crystal  space group  system  method  remark  VBM depth below vacuum [eV]
Si2CGe  Cm  (010) surface, 10.0 Å film  vdW-DF3-opt2  -  4.90
Hf2ZrSnS8 (hafnium zirconium tin sulfide)  C2/m  ultrathin sheet, 1 layer  r2SCAN+D3(BJ)-ATM+SOC  -  6.82
Rb4KF5 (rubidium potassium fluoride)  I4/m  (001) surface plane, 11.1 Å film  r²SCAN  -  6.10
BaGaGeH(11-20) surface  P3m1  10.8 Å film  GGA-PBEsol  -  3.66
Ca2ZnNAs(010) surface  P21/m  7.6 Å film  N12  -  3.47
W2Mo3Se10 (tungsten molybdenum selenide)  -  substitutional tellurium on the selenium site (Te(Se)) (site 2 of 5) in a sheet, 1 in 20  LAK  doubtful  5.29
double perovskite MgLa2ZrO6(010) surface  -  8.6 Å film  GGA-PBEsol  -  5.62
In3NSb2(100) surface  I-4m2  6.3 Å film  HSE  -  4.64
Ba4GeBr4(001) surface  C2/m  10.0 Å film  r²SCAN  -  3.06
ZrS2Br2  -  substitutional chlorine on the bromine site (Cl(Br)) in a sheet, 25% Cl  r2SCAN+D3(BJ)  doubtful: the result may have an error that comes from the set-up or the analysis  6.45
tritin tetroxide (Sn3O4)  P21/c  ultrathin sheet, 1 layer  HSE06+D3  -  5.84
CdZnO2 (cadmium zinc oxide)  Pna21  (010) surface plane, 3.4 Å film  r2SCAN+D3(BJ)-ATM  -  6.41
scandium(III) selenide (Sc2Se3)  -  substitutional lead on the scandium site (Pb(Sc)) in a sheet, 1 in 14  HSE  doubtful  6.73
AlSiP3(001) surface  Pnma  6.1 Å film  HSE  -  5.61
Ga2GeS(110) surface  I-42d  11.9 Å film  GGA-PBEsol  -  4.90
In2BiO5 (indium bismuth oxide)  C2/c  (110) surface plane, 10.0 Å film  GGA-PBEsol  doubtful: the cells may differ in a second way, such as a distortion that only some of them made, so their differences needn't come from the stated change  6.68
Cs2BaI4 (cesium barium iodide)  C2/m  (001) surface plane, 9.3 Å film  r²SCAN  -  5.63
TaTe4I  P-1  ultrathin sheet, 2 layers  r2SCAN+rVV10  -  5.26
BaSrNCl  R3m  (11-20) surface, 11.8 Å film  GGA-PBEsol  -  2.39
FeSb2O6  -  (100) film, about 9 Å thick, with S for the outermost O  HSE  -  5.63
MgCd4S3Se2(11-20) surface  R3m  4.2 Å film  HISS  -  6.87
CdInAsS  R3m  (11-20) surface, 6.3 Å film  r2SCAN+SOC  -  5.58
InP  -  (110) film, about 10 Å thick, with Sb for the outermost P  HISS+SOC  -  4.82
Ga2SSeTe(010) surface  Cm  9.7 Å film  GGA-PBEsol  -  5.41
HgZnO2  R-3m  (11-20) surface, 9.6 Å film  GGA-PBEsol  -  5.50
Ba2CoN2 (barium cobalt nitride)  -  (001)-oriented film, about 13 Å thick (on the ordered crystal's own axes), with C for the outermost N  PBEsol+SOC  -  2.37
SiSn(100) surface  Pnnm  12.0 Å film, hydrogen-capped  r²SCAN  -  4.94
LiLuSTe(11-20) surface  P3m1  6.1 Å film  HISS+SOC  -  5.59
BaAgSF  P4/nmm  (100) surface, 8.4 Å film  BEEF-vdW  -  4.25
Si2Te  Cmcm  sheet, 1 layer  HLE17  -  5.39
lead metastannate (PbSnO3)  C2/m  (100) surface plane, 18.8 Å film  r²SCAN  -  6.70
CdZnS2  P-4m2  (100) surface, 13.8 Å film  DFT-LDA  -  5.97